We ran vdW-DF on TiRuNiZn (space group Pmmm) and found that its electronic DOS in a window of about ±0.2 eV centered on the Fermi energy is 0.243 states/eV per atom and its average vF is 3.660 10⁵ m/s. When monoclinic Ti2Au3 (space group C2/m, monoclinic) is calculated with HSE06, the calculated bandgap energy is 0.0 eV. We ran PBEsol on CdZnSn2O6 (space group R3) (on the lattice of CoZnSn2O6) and found that its calculated minimum direct band gap is 1.615 eV. We ran HSE06+D3(BJ) on Hf2ZrSnSe8 (space group P3m1) (+2.4% shear strain between [11-20] and [0001]) and found that its calculated minimum direct band gap is 1.708 eV.